Co₃PdNi₄ (Pmm2, No. 25)
functional: PET-OMat-S (machine-learned potential)
remark: without LO-TO splitting
top zone-centre optical mode: 260 cm^-1

Y₂PtPd₃ (R3̄m, No. 166)
functional: r²SCAN
volume per atom: 18.6 A^3/atom

In2Al2N3Sb (R3m)
functional: OFR2
remark: doubtful: it includes the strain energy of another functional's geometry
formation energy: -0.57 eV atom⁻¹

MgGaSiN3 (Cc), +2% biaxial strain in the (001) plane, other dimensions held
functional: PBE0
calculated band gap: 5.30 eV

Al₆PAs₅ (R3, No. 146)
functional: r²SCAN
single-crystal elastic constant C33: 166.2 GPa
single-crystal elastic constant C44: 36.89 GPa
Poisson's ratio (Hill): 0.260
calculated Vickers hardness (empirical relation): 6.800 GPa
longitudinal acoustic velocity (polycrystalline average): 6.297 km s⁻¹
transverse sound velocity vt of the polycrystalline aggregate: 3.588 km s⁻¹

TaVIr₂ (I4mm, No. 107)
functional: r²SCAN
volume per atom: 14.8 A^3/atom

BrI (Cmcm, No. 63), -3% biaxial strain in (001), no Poisson relaxation
functional: rSCAN
remark: doubtful
mh* (harmonic average over directions): 1.389 m_e

AgMnSe₂ (R3m, No. 160)
functional: LDA
remark: doubtful: it relaxed to a cell whose proportions differ from the given one's by over 8%
DOS near EF (about ±0.2 eV): 0.522 states/eV per atom
average vF: 2.722 10⁵ m/s
spin polarization around the Fermi energy: -37.41 %
maximum local spin moment: 2.119 μB
magnetocrystalline anisotropy energy (positive for an easy axis): -0.191 meV per atom
magnetocrystalline anisotropy constant K (K > 0 for an easy axis): -1.686 MJ/m³

AgC4N3 (Ima2), at 2 GPa
functional: MS1
remark: doubtful
mh* (harmonic average over directions): 2.385 m_e

CuAgCdGeSe₂Te₂ (P1, No. 1), under uniaxial strain of +1% in the [010] direction
functional: GGA-PBEsol
volume per atom: 26.8 A^3/atom

Hf₂PtNi (P2₁/m, No. 11)
functional: PET-OMat-S (machine-learned potential)
G_Hill: 48.00 GPa
E_VRH: 131.3 GPa
Poisson's ratio (Hill): 0.367
longitudinal acoustic velocity (polycrystalline average): 3.992 km s⁻¹
transverse sound velocity vt of the polycrystalline aggregate: 1.827 km s⁻¹
θD^el: 235.5 K

MoWTiHf₂N₅ (Imm2, No. 44)
functional: GGA-PBEsol
formation energy: -1.27 eV atom⁻¹

AlGaS2Se (Cmc21), +1.6% biaxial strain in the (010) plane
functional: HSE06+D3
unit-cell edge length a: 3.721 Å
cell length b: 19.01 Å
c-axis length: 6.015 Å
crystal density: 3.743 g/cm3
avg. NN distance rNN: 2.316 Å
min. Ga–1NN distance: 2.237 Å

Hg₂ZnSb₂ (P3m1, No. 156), +0.5% isotropic strain within the (0001) plane
functional: TM
DOS near EF (about ±0.2 eV): 0.368 states/eV per atom
ΔE vs. the undeformed cell: 0.227 meV per atom
average in-plane stress (σxx + σyy)/2 (tensile > 0): 0.426 GPa

vysotskite (PdS) (P42/m), +2.4% uniaxial strain along [100], other dimensions held
functional: HSE
avg. NN distance rNN: 2.339 Å
min. Pd–1NN distance: 2.323 Å
maximum first-shell Pd–neighbour separation r_max: 2.381 Å

Ga₂Al₃N₅ (Imm2, No. 44)
functional: HSE
volume per atom: 10.8 A^3/atom